Simulation summary

At the r2SCAN level, F on O's site in amorphous InGaZnO4 of low density (5.53 g/cm³) (at an O site originally bonded to Ga at 1.90 Å, Zn at 2.02 Å, In at 2.11 Å, Zn at 2.12 Å) (remark: a learned potential made the glass; not checked against measurements; one site in one model) shows a reaction energy ΔE for V_O (charge 0) + ½F₂ → filled site (charge +1) with EF at the conduction band minimum (negative if favourable) of -4.62 eV and a reaction energy ΔE for V_O (charge +2) + ½F₂ → filled site (charge +1) with EF at the conduction band minimum (negative if favourable) of -4.16 eV.